DFT results

At the MACE-MPA-0 (machine-learned potential) level, v_O× (next to 1 Ag, 2 Pt and 1 Sc) in PtAgScO4 [Imma] (28-site supercell, all Δμ = 0 relative to the elemental phases) shows a formation energy of 2.54 eV. According to DFT-HSE06, F_O (4-fold site) in CuUBa2O6 [I4/m] (1/18 substitution) (remark: doubtful: it includes the strain energy of another functional's geometry) has a substitution energy of -0.48 eV. At the DFT-r2SCAN level, I substituting for Cl in a sheet of SbSeCl (1 in 12) (remark: doubtful) shows an electron affinity of 4.45 eV. At the DFT (LDA) level, the NbZrO4 (110) surface [I41md] (4.8 Å thick film) shows a calculated VBM–CBM gap of 0.00 eV.